Simulation summary

Within r²SCAN+U, Ca4Mg3FeSi8O24 [P1] is found to have a magnetisation of 0.11 T.
Ce2Os2Si2C [C2/m] was studied in r2SCAN, where its magnetisation equals 0.19 T and its spin polarisation at Fermi level equals 47 %.
Rb3UNp3S8 [R-3m] was studied in r²SCAN+rVV10, where its magnetisation equals 0.36 T.
Na4FePtO6 [C2] was studied in r²SCAN+U, where its magnetisation equals 0.35 T and its spin polarisation at Fermi level equals 100 %.
HfZrZn4 [F-43m] was studied in r2SCAN, where its magnetisation equals 0.26 T and its spin polarisation at Fermi level equals 6 %.
Ta3Mn3N [I41md] was studied in r2SCAN, where its magnetisation equals 0.32 T and its spin polarisation at Fermi level equals 22 %.
Within r2SCAN, Hf2CoB2 [P4/mbm] is found to have a magnetisation of 0.24 T and a spin polarisation at Fermi level of 41 %.
BaNi3Au2 [P6/mmm] was studied in r2SCAN, where its magnetisation equals 0.14 T and its spin polarisation at Fermi level equals -58 %.
Within r²SCAN+rVV10, RbPu2S6 [Immm] is found to have a magnetisation of 0.47 T and a spin polarisation at Fermi level of 100 %.
Within r2SCAN, Li2MnTiSe4 [P2/m] is found to have a magnetisation of 0.38 T and a spin polarisation at Fermi level of 100 %.
EuPtSi [P213] was studied in r2SCAN, where its magnetisation equals 1.22 T and its spin polarisation at Fermi level equals 68 %.
Cu2NiF8 [P21/c] was studied in r²SCAN+U, where its magnetisation equals 0.18 T.
Within r²SCAN+rVV10, EuBr3·6H2O [P2/c] is found to have a magnetisation of 0.26 T.
Within r²SCAN+U, MgNi2O4 [I41/amd] is found to have a magnetisation of 0.33 T.
C12H12EuNaO12 [C2221] was studied in r²SCAN+rVV10, where its magnetisation equals 0.18 T.
Ba2MnPt3Sb4 [P-4m2] was studied in r²SCAN+rVV10, where its magnetisation equals 0.20 T and its spin polarisation at Fermi level equals 9 %.
K2NpSbO6 [Fm-3m] was studied in r2SCAN, where its magnetisation equals 0.17 T.
TlInPaBr6 [P-31c] was studied in r²SCAN+rVV10, where its magnetisation equals 0.034 T.
RbAgPdF5 [Imma] was studied in r2SCAN, where its magnetisation equals 0.086 T and its spin polarisation at Fermi level equals -99 %.
Within r2SCAN, BaCu(SeO3)2 [Pmn21] is found to have a magnetisation of 0.074 T.
Within r2SCAN, La5Cu2Al [I4/mcm] is found to have a magnetisation of 0.038 T and a spin polarisation at Fermi level of 5 %.
La6CoBi2 [Amm2] was studied in r²SCAN+rVV10, where its magnetisation equals 0.053 T and its spin polarisation at Fermi level equals 29 %.
Within r2SCAN, NbCoNiRh [Pmmm] is found to have a magnetisation of 0.19 T and a spin polarisation at Fermi level of -75 %.
Within r2SCAN, Ti2CoCu [Fm-3m] is found to have a magnetisation of 0.007 T and a spin polarisation at Fermi level of 50 %.
La3Pd2Sn2 [Pbcm] was studied in r2SCAN, where its magnetisation equals 0.052 T and its spin polarisation at Fermi level equals 30 %.
Fe6CoPt5 [Immm] was studied in r2SCAN, where its magnetisation equals 1.62 T and its spin polarisation at Fermi level equals -68 %.
Rb3PbCr2Cl9 [C2] was studied in r²SCAN+U+rVV10, where its magnetisation equals 0.22 T.
Within r2SCAN, Na2U2ZrS6 [C2/m] is found to have a magnetisation of 0.26 T and a spin polarisation at Fermi level of 100 %.
Within r2SCAN, Fe13Ga9 [C2/m] is found to have a magnetisation of 1.33 T and a spin polarisation at Fermi level of -21 %.
Within r2SCAN, Ba8InAl2 [Immm] is found to have a magnetisation of 0.027 T and a spin polarisation at Fermi level of 26 %.
Experiment gives NpFe4P12 (Im-3) a saturation moment per atom of 0.0794 μB (filled skutterudite, single crystal, along [100], 5 K, easy axis, below 1 T). filled skutterudite NpFe4P12 was studied in r2SCAN, where its magnetisation equals 0.15 T.
Ca2Ag5F12 [P-1] was studied in r2SCAN, where its magnetisation equals 0.043 T.